{"compound": "aqueous [Cr(NO3)(OH)(H2O)4]⁺", "system": "octahedral, quartet, ligand bound by 1 O; ligand, in any protonation state: nitrate", "method": "B3LYP-D4/C-PCM with no outer waters", "remark": "a structure keeps a stray imaginary mode", "Cr–O(ligand) bond length [angstrom]": 2.010, "Cr–O(hydroxo) bond length [angstrom]": 1.856, "shortest Cr–O(water) distance [angstrom]": 2.030, "length of the longest chromium–water bond [angstrom]": 2.066}